Simulation summary

r2SCAN run on Ba4SbTe2Br (#139), (1 0 0) facet, 3.4 Å slab finished: calculated bandgap energy = 1.3 eV
r2SCAN run on SmCuO2 (R-3m) finished: calculated bandgap energy = 0.0 eV
GAM run on Cd3Zn2Te4Se (#8) finished: calculated bandgap energy = 0.5 eV
HSE06 run on In4AlPSb4 (#44), (1 0 0) facet, 4.4 Å slab finished: calculated bandgap energy = 1.8 eV
HSE06 run on Ga2AlP2Sb (#44), (0 1 0) facet, 12.0 Å slab finished: calculated bandgap energy = 0.9 eV
HISS run on MnCo4Ge6 (#121), (0 0 1) facet, 4.3 Å slab finished: calculated bandgap energy = 0.0 eV
HISS run on Mn2Zn5 (#15) (remark: not the ground state) finished: calculated bandgap energy = 0.0 eV
HSE06 run on BaV2CoO8 (#147) finished: calculated bandgap energy = 2.3 eV
PBEsol run on Ba4LaO5 (#79), (1 0 0) facet, 8.5 Å slab finished: calculated bandgap energy = 0.0 eV
TM run on Cd3HgTe4 (#156), (11-20) facet, 11.5 Å slab finished: calculated bandgap energy = 1.3 eV [measured: Cd0.75Hg0.25Te (alloy, F-43m): optical gap = 1.03 eV (film, electrodeposited, annealed at 300 C, optical absorption)]
N12 run on LaPd4Sn6, (001)-oriented film, thickness ≈ 10 Å, indices referred to the ordered cell finished: calculated bandgap energy = 0.0 eV
r2SCAN run on MgCu2Zn4 (I4/mmm) finished: calculated bandgap energy = 0.0 eV